{"formula": "Sn2GaMgBa", "sg": "I-4m2", "case": "(100) surface, 9.4 Å thick film", "xc": "MS0", "remark": "doubtful: it includes the strain energy of another functional's geometry", "surface energy per unit area [J/m^2]": 0.61}
{"formula": "Cu2C3S3", "sg": "P-1", "case": "Ir substituting for Cu (site 1 of 3), 1 in 8", "xc": "PBEsol+DMFT", "long-time d-shell moment in the paramagnet (maximum over sites) [μ_B]": 0.015, "largest equal-time local magnetic moment of any d shell [μ_B]": 0.404}
{"formula": "Al9Mn3Si", "sg": "P6_3/mmc", "case": "Al-site Ga (13-fold site), substitution level 1/18", "xc": "r2SCAN meta-GGA", "substitution energy [eV]": 0.33}
{"formula": "TaTiC", "sg": "R3m", "case": "Ta-site Zr (site 1 of 2), substitution level 1/8", "xc": "DFT (PBEsol)", "DOS near E_F (about ±0.4 eV) [states/eV per atom]": 0.644}
{"formula": "CaCu2O3", "sg": "Pmmn", "xc": "DFT (PBEsol)", "DOS near E_F (about ±0.4 eV) [states/eV per atom]": 0.278}
{"formula": "Pt3In", "sg": "C2/m", "case": "Sn substituting for In, 1 in 8", "xc": "HSE06 hybrid DFT", "substitution energy [eV]": 0.10}
{"formula": "Al4AgAu3La2", "sg": "P-4m2", "case": "neutral Au-on-Al antisite (site 2 of 3), 30-atom cell, μ_i = μ_i(pure element)", "xc": "SOGGA", "remark": "doubtful: it includes the strain energy of another functional's geometry", "formation energy [eV]": 0.84}
{"formula": "Bi2Y3S", "sg": "P-3m1", "xc": "SevenNet-0 (machine-learned potential)", "lowest optical phonon frequency at Γ (imaginary shown as negative) [1/cm]": 60.99}
{"formula": "CrLaF6", "sg": "Fm-3m", "xc": "HSE06 hybrid DFT", "maximum local spin moment [μ_B]": 2.582}
{"formula": "Nb3TaC2", "sg": "Pmn2_1", "case": "(100) surface, 6.1 Å thick film", "xc": "HSE06 hybrid DFT", "DOS near E_F (about ±0.2 eV) [states/eV per atom]": 0.516}
{"formula": "ScPt2", "sg": "Fddd", "case": "Zn substituting for Pt (next to 6 Pt and 6 Sc), 1 in 16", "xc": "MACE-MPA-0 (machine-learned potential)", "substitution energy [eV]": 1.00}
{"formula": "Cu4Ti3Si2", "sg": "P-62m", "case": "neutral Ti-on-Cu antisite (9-fold site), 27 atoms/cell", "xc": "HSEsol", "DOS near E_F (about ±0.4 eV) [states/eV per atom]": 0.432}